DFT results

At the r2SCAN+rVV10 level, Ag6TcCl12 (#148) shows a largest spin moment within a sphere of 1.89 μB. According to DFT-r2SCAN, LaYIn2 (Fm-3m) has a mean Bader basin volume (La) of 25.4 Å³, a mean Bader basin volume (Y) of 19.4 Å³ and a mean Bader basin volume (In) of 35.0 Å³. According to r2SCAN+U, BaFe(SeO4)2 (#2) has an elastic constant (C11) of 112 GPa, an elastic constant (C12) of 37.5 GPa, an elastic constant (C13) of 36.2 GPa, an elastic constant (C22) of 105 GPa, an elastic constant (C23) of 36.7 GPa and an elastic constant (C33) of 60.3 GPa. According to DFT-r2SCAN, Sc3ZrGe2C2 (#156) has a nearest neighbours (Sc–C) of 2.28 Å, a nearest neighbours (Zr–C) of 2.28 Å, a nearest neighbours (Zr–Ge) of 2.91 Å and a nearest neighbours (Sc–Ge) of 2.92 Å.